Calculated properties

Formula, Space group, Case, Method, Remark, Result
HfSn₂N₄, Pm, with the lattice vectors of GeSn₂N₄, HSE06@PBE, -, calculated lowest direct band-gap energy E_dir 2.058 eV
PbSn3O4, -, "sheet, +2.4% uniaxial strain along a shortest lattice vector", DFT (PBE), doubtful, conduction band minimum below the vacuum level 2.1 eV